Calculated properties

bare Cu(111) slab, surface Cu atom (bonded to 9 Cu, and to N of the adsorbate; 0.1 Å above the adsorbate-free surface's top heavy atom; one of 2 alike) beside intact adsorbed tBuNHNH2, coverage 1.14 per nm²; r2SCAN+rVV10; shortest Cu-Cu bond distance: 2.50 Å; upper end of the Cu–Cu bond-length range: 2.61 Å; r(Cu_surf–N_ads): 2.20 Å